First-principles data

Calculations on ordered Sn₀.₁₂₅Si₀.₈₇₅C in P3m1, no. 156 with r²SCAN yield an orientationally averaged effective hole mass (harmonic average) of 0.608 m_e. With PET-MAD-S 1.6+D3(BJ) (machine-learned potential), we obtain for InGa3Te4 in P3m1 (remark: without LO-TO splitting) a highest Γ-point phonon frequency of 288 1/cm. With PBE, we obtain for L10 PtZn (+1% biaxial strain in the (001) plane, other dimensions held) a min. optical phonon freq. at Γ (imag. as negative) of 142.9 1/cm. With PBEsol+U, we obtain for lithium lanthanum vanadium oxide (LiLaV₂O₇) in I4̄m2, no. 119 (+1% uniaxial strain along [110]) (remark: doubtful) an orientationally averaged effective hole mass (harmonic average) of 1.353 m_e. Calculations on beryllium sulphate (BeSO₄) in I4̄, no. 82 with PBEsol yield a min. optical phonon freq. at Γ (imag. as negative) of 169.0 1/cm. Calculations on intermetallic RuAg in R3̄m, no. 166 with MACE-MPA-0 (machine-learned potential) yield a volume of 15.6 Å³/atom. Calculations on magnesium chromium sulfide (MgCr₄S₈) in R3m, no. 160 with HSE06 yield a calculated bandgap of 0.00 eV. Calculations on Mn₂SeO₆ in P4₂/mnm, no. 136 with r²SCAN yield a maximum local spin moment of 3.760 μB.